{"formula": "the reaction NH3* → NH2* + H* on Rh(111) precovered with 3.0 PF3 per nm²", "case": "1.01 nm² cell", "xc": "harmonic transition-state theory on optB88-vdW//rev-vdW-DF2", "remark": "the same calculation in rev-vdW-DF2 missed its lab check on clean surfaces' barriers", "log₁₀ of the forward rate constant kf (s⁻¹) at 200 °C": -1.5, "log₁₀ of the forward rate constant kf (s⁻¹) at 300 °C": 0.9, "log₁₀ of the forward rate constant kf (s⁻¹) at 400 °C": 2.6, "log10 of the backward rate constant in site⁻¹ s⁻¹ at 300 °C and unit coverages": 3.0}
{"formula": "monoclinic HfO2", "sg": "P21/c", "case": "silicon-on-hafnium substitution adjacent to a lanthanum-on-hafnium substitution, charge -1, C1 symmetry, local vibrational mode: the 2nd highest of 3", "xc": "r²SCAN", "remark": "its lab check passed, but had no case like this; the structure may be metastable in r2SCAN", "Δω_harm (²⁸Si→³⁰Si at defect Si) [cm⁻¹]": -7.2, "¹⁶O → ¹⁸O isotope shift of the harmonic frequency for an O atom 1.66 Å from the defect Si atom [cm⁻¹]": -17.4}
{"formula": "α-cristobalite SiO2(101) with 4.9 single silanols per nm²", "case": "band of the bend of CH bonded to two C and Hf (the 6th highest in wavenumber of 6 such; 6 modes per cell) at the reacting site before the step O-Hf(C5H5)2Cl* + H2O → O-Hf(C5H5)2(OH)* + HCl (earlier: HfCp2Cl2 binds at O-H and loses Cl as HCl), 1.6 nm² cell", "xc": "rev-vdW-DF2", "remark": "such values missed their lab check in r2SCAN+rVV10", "harmonic freq. (intensity-weighted avg.) [cm⁻¹]": 814}
{"formula": "orthorhombic PdSi", "sg": "Pnma", "case": "MnP-type phase, cell edges b < a < c, stretched along [010] with zero transverse and shear stresses", "xc": "r²SCAN", "remark": "past the first instability in r2SCAN", "min. Si-Si distance at max. stress (neighbors defined at zero strain) [Å]": 3.04, "length of the longest original Si–Si bond at the stress maximum [Å]": 3.04, "d_min(Pd–Si) at peak stress (neighbor pairs of the unstrained lattice) [Å]": 2.45, "maximum Pd–Si bond length at peak stress (bonds as defined in the unstrained crystal) [Å]": 2.76, "min. Pd-Pd distance at max. stress (neighbors defined at zero strain) [Å]": 2.77, "length of the longest original Pd–Pd bond at the stress maximum [Å]": 2.94}
{"formula": "an antiparallel bilayer of HfS2 on GaS sliding from AbbA BaC to AbbA CbA stacking", "case": "sites lettered from the bottom, anions in capitals, strained to a common lattice", "xc": "optB86b-vdW", "remark": "not checked against measurements; this method probably binds layers somewhat too strongly", "interlayer binding energy (in AbbA CbA stacking) [meV/Å²]": 20.81, "sliding energy barrier out of the AbbA CbA stacking [meV per unit cell]": 21.50, "sliding barrier per area (out of AbbA CbA stacking) [meV/Å²]": 1.914, "energy barrier for sliding out of AbbA BaC stacking [meV per unit cell]": 6.83}
{"formula": "TiN(100) with Hf in place of one N atom 2.1 Å below the surface", "case": "optimized geometry has Hf off its nominal site", "xc": "BEEF-vdW on rescaled rev-vdW-DF2 geometries", "remark": "the same calculation in rev-vdW-DF2 missed its lab check on pure metals; metastable, as a structure with a displaced host atom lies over 1 eV lower", "substitutional energy of Hf in place of N (Hf from bulk Hf, N to NH3 gas − 3/2 H2) [eV]": 11.31, "E_segr from a like site at 4.3 Å depth to this site (negative if exothermic) [eV]": 0.43}
{"formula": "Mg-Si co-doped wurtzite AlN with 8.33% Mg and 8.33% Si on the cation sites", "case": "uniform switching path through layered-hexagonal, (0001) film, ε_biax = +1%, one quasirandom Al40Mg4Si4N48 cell", "xc": "LDA", "remark": "the same calculation in r2SCAN+rVV10 missed its lab check; real films switch at far lower fields", "theoretical intrinsic coercivity from the steepest slope of the polarization-reversal path, forward [MV/cm]": 31.7, "theoretical intrinsic coercivity from the steepest slope of the polarization-reversal path, backward [MV/cm]": 31.7}
{"formula": "β-Si3N4(0001) terminated with 6.0 NH2 and 6.0 NH groups per nm²", "case": "reaction N-SiH2(NMe2)* + NH3 → N-SiH2(NH2)* + HNMe2 (co-reactant's ligand exchange; following N-H* + SiH2(NMe2)2 → N-SiH2(NMe2)* + HNMe2; the grafted Si is bonded to one NH of the surface), lateral cell size 1.50 nm²", "xc": "HSE06-D3(BJ)//r2SCAN+rVV10", "calculated band gap of the thin slab before the reaction step (surface states included) [eV]": 4.21, "slab HOMO energy vs. vacuum before reaction [eV]": -4.99, "lowest unoccupied orbital energy of the unreacted slab on the vacuum scale [eV]": -0.78, "calculated gap between the highest occupied and lowest unoccupied levels of the thin slab at the transition state (surface states included) [eV]": 4.03, "calculated final-state band gap Eg of the thin slab (with surface states, without any gas-phase product) [eV]": 4.18, "vacuum-aligned highest occupied eigenvalue of the slab in the final state without any gas-phase product [eV]": -4.92}
{"formula": "Mo3Al", "sg": "Pm-3n", "case": "Be on Mo's site", "xc": "RPBE on r2SCAN geometries", "remark": "not checked against measurements", "Be impurity formation energy, referenced to bulk Be and bulk Mo [eV]": 1.59}
{"formula": "α-Al2O3(0001) hydroxylated to 15.3 bridging OH/nm²", "case": "reaction O-H* + TiCp(NMe2)3 → O-Ti(C5H5)(NMe2)2* + HNMe2 (first ligand exchange), lateral cell size 1.37 nm²", "xc": "RPBE//r2SCAN+rVV10", "remark": "r2SCAN+rVV10 missed its lab check on barriers; a lower path may exist; includes a rearrangement after desorption", "effective barrier with desorption included (largest climb from any state to a later one along the reaction path) [eV]": 2.69}
{"formula": "cubic SiC", "sg": "F-43m", "case": "Fe_Si at the C core of the 90° Shockley partial dislocation, Burgers vector 1/6⟨112⟩, line along ⟨110⟩, glide plane (111), core structure: glide set, with the double-period reconstruction, one defect per 12.3 Å of line", "xc": "HSE06 on r2SCAN geometries", "remark": "the same calculation in r2SCAN missed its lab check in Si", "dislocation binding energy with the Fermi level at the middle of the band gap, positive if attractive, defect charge -1 in the bulk and 0 at the dislocation core [eV]": 1.26, "segregation energy to the dislocation for charge state 0, sign chosen so that positive means attraction [eV]": 1.41, "segregation energy to the dislocation for charge state -1, sign chosen so that positive means attraction [eV]": 0.74}
{"formula": "SiFI2* → SiI2* + F* on Co/Si-terminated CoSi2(110)", "xc": "harmonic transition-state theory on RPBE//rev-vdW-DF2", "log₁₀ of the forward rate constant kf (s⁻¹) at 200 °C": 4.9, "log₁₀ of the forward rate constant kf (s⁻¹) at 300 °C": 6.2, "log₁₀ of the forward rate constant kf (s⁻¹) at 400 °C": 7.1}